DFT results

* In2AlGaSb2As2 [Pm, no. 6], (1,1) superlattice: DFT (PBE) calculated VBM–CBM gap 0.00 eV
* HCdOCl [P6_3mc, no. 186]: HSE06@PBE calculated VBM–CBM gap 3.98 eV
* Li4ZnFeO4 [P-3m1], 1 + 1 superlattice: DFT (PBEsol) calculated VBM–CBM gap 0.00 eV
* SnGeC2 [P6_3mc, no. 186]: PBEsol+D3(BJ) calculated VBM–CBM gap 1.36 eV
* Pb2Cd2Se2TeS [Pm, no. 6], (1,1) superlattice: rSCAN calculated VBM–CBM gap 0.62 eV
* Mg3Zn3SSe5 [Cm], 1 + 1 superlattice: GLLB-SC calculated VBM–CBM gap 3.07 eV
* LiAg3 [P63/mmc]: WC calculated VBM–CBM gap 0.00 eV
* Co3Ni3N2 [P321, no. 150], (1,1) superlattice: DFT (PBEsol) calculated VBM–CBM gap 0.00 eV
* InGaSeTe, 2D sheet, two monolayers stacked with a 180° twist, selenium over hollow sites: HSE06@PBE calculated VBM–CBM gap 1.57 eV
* Hg2SSe [P3m1]: PBE0 (remark: doubtful: the k-mesh, or the interpolation on it, may be too coarse) calculated VBM–CBM gap 0.52 eV
* LiSbSe2 [Pmmn, no. 59]: DFT-LDA calculated VBM–CBM gap 0.24 eV
* siderite (FeCO3) [R-3c]: r2SCAN meta-GGA calculated VBM–CBM gap 0.00 eV
* WSSe, sheet, two layers, parallel, Se over W: PBE+D3(BJ) calculated VBM–CBM gap 0.97 eV
* SnBiSbS4, 2D sheet, parallel bilayer, S-on-Sb stacking: rev-vdW-DF2 calculated VBM–CBM gap 0.60 eV
* AlInGaP3 [Pc, no. 7], (2,2) superlattice: DFT (PBEsol) calculated VBM–CBM gap 1.29 eV
* KLiTaNbO6 [R3, no. 146], (1,1) superlattice: DFT (PBEsol) calculated VBM–CBM gap 2.71 eV
* RuRhCo2 [P3m1, no. 156]: SCAN calculated VBM–CBM gap 0.00 eV
* Sb2Se2Te, sheet, two layers, turned 180°, Se over Sb: HSE06 hybrid DFT calculated VBM–CBM gap 0.57 eV
* Hf2CoP [P21/m]: r2SCAN meta-GGA calculated VBM–CBM gap 0.00 eV
* Ta2W2Se7S [Cm, no. 8], (1,1) superlattice: DFT-LDA calculated VBM–CBM gap 0.00 eV
* GeC, sheet, two layers, parallel, C over C: GFN1-xTB (tight binding) calculated VBM–CBM gap 2.00 eV
* LaYAl2O6 [R32], 1 + 1 superlattice: GW (G0W0@PBE) calculated VBM–CBM gap 6.89 eV
* Ga2NP [Pmn2_1, no. 31]: r2SCAN meta-GGA calculated VBM–CBM gap 0.00 eV
* BiSbSTe2, 2D sheet, parallel bilayer, Te-on-Sb stacking: PBE+D3(BJ) calculated VBM–CBM gap 0.58 eV